Calculations on Cs3GeSe3 [C2/c] with r2SCAN+rVV10 yield an elastic shear modulus of 10 GPa and a Young's modulus of 26 GPa.